crystal  system  method  remark  lowest-energy charge state with the Fermi level at the In0.5Ga0.5As valence band edge [e]  stable charge state at the CBM of In0.5Ga0.5As [e]
arsenic-vacancy–fluorine complex near the interface of Al2O3-capped cation-terminated In0.5Ga0.5As(001)  2.0 Å into In0.5Ga0.5As from interface 1 (cation-terminated top (001) face of In0.5Ga0.5As, in contact with Al2O3)  HISS  one site in one model; shallow levels aren't counted  2  0.00